Calculated properties

r2SCAN+rVV10 run on hydroxylated α-cristobalite SiO2(101) with 4.9 single silanols per nm², etch step (*O)Si(OH)3 + H2O(g) + H2O(g) → *OH + H2O(g) + Si(OH)4(g) (H2O breaking the last Si-O back bond, with a second H2O as the proton's relay; once the site has reacted with 2 H2O), surface area of 1.63 nm² per cell (remark: the saddle covers only a later part of the step) finished: atomic charge of the reacting Si atom at the transition state from Bader analysis = 3.33 e